Simulation summary

[r²SCAN] orthorhombic B4 Ti3 [Immm], isolated Ru solute atom: heat of solution of Ru = -0.06 eV, heat of solution of Ru at saturation = 1.36 eV, change of volume by one atom of Ru = -4.1 Å³